At the VASP (r2SCAN) with the Fermi model level, Si wafer with 4×10¹⁸ atoms/cm³ B in the bulk and 1×10²¹ atoms/cm³ P initially in the top 20 nm after a 1250 °C, 0.008 s drive-in shows a drive-in of 22.7 nm, a R_sheet of 156 Ω/sq, a dopant profile abruptness at the junction of 2.05 nm/decade and an active dopant concentration at the surface of 33.8 10¹⁹ cm⁻³. At the DFT code (PBEsol) level, 35 nm Si layer doped with 4×10²⁰ cm⁻³ As on a substrate doped with 1×10¹⁷ cm⁻³ B after annealing at 1100 °C for 0.3 s shows a drive-in of 4.24 nm, a R_sheet of 216 Ω/sq, a dopant profile abruptness at the junction of 0.410 nm/decade and an active dopant concentration at the surface of 14.3 10¹⁹ cm⁻³. At the VASP (r2SCAN) with the Fermi model level, 20 nm P-doped Si (5×10²⁰ cm⁻³) on Ga-doped Si (3×10¹⁸ cm⁻³) after annealing at 1250 °C for 0.0043 s shows a drive-in of 15.3 nm, a R_sheet of 192 Ω/sq, a dopant profile abruptness at the junction of 1.63 nm/decade and an active dopant concentration at the surface of 32.3 10¹⁹ cm⁻³. At the VASP (LDA) level, Si:As (45 nm, [As] = 5×10²⁰ cm⁻³) on Si:In ([In] = 6×10¹⁷ cm⁻³) after a 1250 °C/0.002 s anneal at 5× the interstitial level shows a drive-in of 3.09 nm, a R_sheet of 120 Ω/sq, a dopant profile abruptness at the junction of 0.442 nm/decade and an active dopant concentration at the surface of 27.9 10¹⁹ cm⁻³.